Computed values

| Crystal | Symmetry | Method | Result |
|---|---|---|---|
| mercury cadmium nickel fluoride (HgCdNiF6) | No. 163 | r2SCAN+U | electrons per atom (filled shells, Hg 5d) 9.9; band centre from the valence band top (filled shells, Hg 5d) -3.85 eV; electrons per atom (filled shells, Cd 4d) 10; band centre from the valence band top (filled shells, Cd 4d) -5.49 eV; electrons per atom (filled shells, Ni 3d) 8.1; band centre from the valence band top (filled shells, Ni 3d) -1.44 eV |
| Y2CoNiGa4 | Amm2 | r2SCAN | electrons per atom (filled shells, Ga 4s) 1.1; band centre from the Fermi level (filled shells, Ga 4s) -6.61 eV; electrons per atom (filled shells, Ga 4p) 2.3; band centre from the Fermi level (filled shells, Ga 4p) -2.90 eV |
| CsHSeO3 | No. 2 | r2SCAN | electrons per atom (filled shells, O 2p) 4.9; band centre from the valence band top (filled shells, O 2p) -2.47 eV |
| SnAs4Te7 | No. 164 | r2SCAN+rVV10 | electrons per atom (filled shells, Sn 5s) 1.8; band centre from the valence band top (filled shells, Sn 5s) -6.32 eV; electrons per atom (filled shells, Sn 5p) 2.0; band centre from the valence band top (filled shells, Sn 5p) -4.18 eV; electrons per atom (filled shells, As 4s) 1.9; band centre from the valence band top (filled shells, As 4s) -10.95 eV |
| Mn-Au-Zn compound MnAuZn4 | No. 191 | r2SCAN | electrons per atom (filled shells, Mn 3d) 5.8; band centre from the Fermi level (filled shells, Mn 3d) -3.38 eV; electrons per atom (filled shells, Au 5d) 9.7; band centre from the Fermi level (filled shells, Au 5d) -5.56 eV; electrons per atom (filled shells, Zn 3d) 10; band centre from the Fermi level (filled shells, Zn 3d) -8.12 eV |
| barium magnesium cadmium arsenide (BaMgCdAs2) | No. 156 | r2SCAN+rVV10 | electrons per atom (filled shells, Ba 5p) 6.0; band centre from the valence band top (filled shells, Ba 5p) -13.19 eV; electrons per atom (filled shells, Cd 4d) 10; band centre from the valence band top (filled shells, Cd 4d) -8.55 eV; electrons per atom (filled shells, As 4s) 1.8; band centre from the valence band top (filled shells, As 4s) -10.09 eV |
| Ag2Ga2TeSe3 | No. 5 | r2SCAN+rVV10 | electrons per atom (filled shells, Ag 4d) 9.9; band centre from the valence band top (filled shells, Ag 4d) -3.47 eV; electrons per atom (filled shells, Ga 4s) 1.1; band centre from the valence band top (filled shells, Ga 4s) -7.49 eV; electrons per atom (filled shells, Ga 4p) 1.8; electrons per atom (filled shells, Te 5s) 1.7 |
| K2ZnGeF6 | No. 148 | r2SCAN | electrons per atom (filled shells, K 3p) 6.0; band centre from the valence band top (filled shells, K 3p) -12.63 eV; electrons per atom (filled shells, Zn 3d) 9.9; band centre from the valence band top (filled shells, Zn 3d) -4.77 eV; electrons per atom (filled shells, Ge 4s) 1.8; band centre from the valence band top (filled shells, Ge 4s) -4.72 eV |
| HfPdCuAl | P-6m2 | r2SCAN | electrons per atom (filled shells, Hf 5d) 3.0; band centre from the Fermi level (filled shells, Hf 5d) -2.55 eV; electrons per atom (filled shells, Pd 4d) 9.2; band centre from the Fermi level (filled shells, Pd 4d) -4.04 eV; electrons per atom (filled shells, Cu 3d) 9.6; band centre from the Fermi level (filled shells, Cu 3d) -3.64 eV |
| thallium manganese chromium fluoride (Tl2MnCrF6) | No. 139 | r2SCAN+U | electrons per atom (filled shells, Cr 3d) 4.3; band centre from the valence band top (filled shells, Cr 3d) -1.61 eV; electrons per atom (filled shells, F 2p) 5.7; band centre from the valence band top (filled shells, F 2p) -5.79 eV |
| KInGe2Cl8 | No. 2 | r2SCAN+rVV10 | electrons per atom (filled shells, K 3p) 6.0; band centre from the valence band top (filled shells, K 3p) -11.81 eV; electrons per atom (filled shells, In 5s) 0.8; band centre from the valence band top (filled shells, In 5s) -6.56 eV; electrons per atom (filled shells, In 5p) 1.4; electrons per atom (filled shells, Ge 4s) 1.9 |
| C13H12Cl2N4OS | P-1 | r2SCAN+rVV10 | electrons per atom (filled shells, N 2p) 3.3; band centre from the valence band top (filled shells, N 2p) -4.42 eV; electrons per atom (filled shells, S 3p) 3.9; band centre from the valence band top (filled shells, S 3p) -3.02 eV; electrons per atom (filled shells, Cl 3p) 5.0; band centre from the valence band top (filled shells, Cl 3p) -3.32 eV |